Calculated properties

Formula, Space group, System, Method, Remark, DOS near E_F (about ±0.4 eV) [states/eV per atom]
TaNbVN3, P3m1, "Hf-for-Ta substitution, substituted fraction x = 1/4", r²SCAN, doubtful, 0.212
Ga2NP, R3m, "O-for-N substitution, substituted fraction x = 1/7", rSCAN, -, 0.096
Ge, -, -, GFN1-xTB (tight binding), -, 0.065
Ti3C2Si, P63/mmc, "N-for-C substitution, 25% N doping", LAK, -, 0.330
B2 MgSc, -, "neutral Mg antisite on the Sc site, cell size N_atoms = 32", r²SCAN, -, 0.968
Ti2TaVSi4, Pmm2, -, r2SCAN+SOC, -, 0.520
In4Sb3N, P-43m, -, GGA-PBE, doubtful, 0.361
θ-CuGa2, -, "Pt-for-Cu substitution, biaxial ε_∥ = -0.75% on (001), 25% Pt", rSCAN, -, 0.245
RbAu4In6, P-6m2, "neutral Au-on-In antisite (4-fold site), 33-atom cell", GGA-PBEsol, doubtful, 0.315
TiZr5N6, P-6m2, -, GGA-PBEsol, -, 0.292
Ta2TiGe2Si4, C222, -, WC, -, 0.287
AlB2-type TaB2, P6/mmm, "Pb substituting for Ta, 1 in 8", LDA, -, 0.358